| Crystal | Space group | System | Theory | Remark | Result |
|---|---|---|---|---|---|
| HfSiO4 | I41/amd | B on Si's site next to N on O's site, charge +3, spin 1/2, about C1 symmetry, nucleus: N with 1 O at 1.17 Å, part of the defect and with the most spin | DFT-HSE06 | - | principal ¹⁴N hyperfine value (smallest in size) -19.2 MHz; principal ¹⁴N hyperfine value (middle in size) -23.7 MHz; principal ¹⁴N hyperfine value (largest in size) 106 MHz; core-polarization part of the isotropic ¹⁴N hyperfine coupling -43.3 MHz |
| amorphous In-Zn oxide (In:Zn = 5:1) | - | In atom (bonded to 6 O; 3.99 Å from the defect) at an O vacancy holding one H (charge -1; as H on metal; the missing O was bonded to 3 In; nearest metals In at 1.9 Å, In at 2.0 Å, In at 3.4 Å, In at 3.5 Å and Zn at 3.5 Å) | HSE06 on r2SCAN geometries | such values missed their lab check, which had only other elements; a learned potential made the glass; it may ionize in a larger cell; metals trap two of the electrons, and in HSE06 such forms are almost never as stable as charge +1 | quadrupole coupling C_Q of ¹¹⁵In 205 MHz |